Within r2SCAN, the 121Sb Mössbauer spectrum of TiNbSn2Sb2 (space group P4mm) is found to have a mean isomer shift against InSb of 0.15 mm/s.
Sb-121 Moessbauer spectrometry of Y₃ZrSb₅ (space group P6₃/mcm) was studied in r²SCAN+rVV10, where its mean isomer shift against InSb equals 0.25 mm/s.
Within r²SCAN+rVV10, the 121Sb Mössbauer spectrum of Sb2AsSe2 (space group C2/m) is found to have a mean isomer shift against InSb of -4.89 mm/s.
Within r²SCAN+rVV10, Sb-121 Moessbauer spectrometry of CdSb₂ (space group P4₃2₁2) is found to have a mean isomer shift against InSb of -0.39 mm/s.